| Formula | Case | Theory | Remark | Change in adsorption energy relative to the clean surface (positive = weaker binding) [eV] |
|---|---|---|---|---|
| oxygen adatom on oxygen-precovered molybdenum (321) (10.8 × 10¹⁴ preadsorbed atoms/cm²) | 1.67 nm² cell | RPBE//rev-vdW-DF2 | the same calculation in rev-vdW-DF2 missed its lab check on clean surfaces; the clean surface's cell may differ in width | 0.84 |
| adsorbed SiH3Cl on Si-terminated NiSi2(111) carrying 15.6 pre-adsorbed Ni per nm² | 1.15 nm² cell | RPBE//rev-vdW-DF2 | the same calculation in rev-vdW-DF2 missed its lab check on clean surfaces; it binds differently on the clean surface | -1.03 |
| Ni(CH2CHCH2)2 adsorbed on the Al/Ni-terminated (110) surface of NiAl precovered with Al at 12.8 nm⁻² | 0.94 nm² cell | optB88-vdW//rev-vdW-DF2 | the same calculation in rev-vdW-DF2 missed its lab check on clean surfaces; the surface itself rearranges; it binds differently on the clean surface | -1.10 |
| C2H5 adsorbed on the (111) face of rhodium after preadsorption of 1.9 C5H4CH3 groups per nm² | 1.57 nm² cell | r2SCAN+rVV10//rev-vdW-DF2 | the same calculation in rev-vdW-DF2 missed its lab check on clean surfaces; the slab's lower magnetic state isn't used; the clean surface's cell may differ in width | 0.09 |
| NH2NH adsorbed on Ru(10-15) precovered with 1.2 dmpd per nm² | 1.69 nm² cell, dmpd: 2,4-dimethylpentadienyl | RPBE//rev-vdW-DF2 | the same calculation in rev-vdW-DF2 missed its lab check on clean surfaces; the clean surface was searched harder than the layer; the clean surface's cell may differ in width | 0.29 |
| HI adsorbed on the Si-terminated NbSi2(10-12) surface precovered with 9.8 Si atoms/nm² | 1.53 nm² cell | rev-vdW-DF2 | this method missed its lab check on clean surfaces; an adsorbed state may be short-lived; it binds differently on the clean surface | 0.04 |
| adsorbed SiCl4 on a CoSi(100) surface terminated by cobalt and silicon and already carrying 2.6 acetylacetonate ligands per square nanometer | 1.56 nm² cell, acac: acetylacetonate | rev-vdW-DF2 | this method missed its lab check on clean surfaces; the clean surface's cell may differ in width; it binds differently on the clean surface | 0.20 |
| Si2H6 adsorbed on the Ni/Si-terminated (111) surface of NiSi precovered with 1.9 Me-amd per nm² | 1.54 nm² cell, Me-amd: N,N'-dimethylacetamidinate | RPBE//rev-vdW-DF2 | the same calculation in rev-vdW-DF2 missed its lab check on clean surfaces; an adsorbed state may be short-lived; the search may have missed a lower arrangement of the layer; the clean surface's cell may differ in width; it binds differently on the clean surface | 0.36 |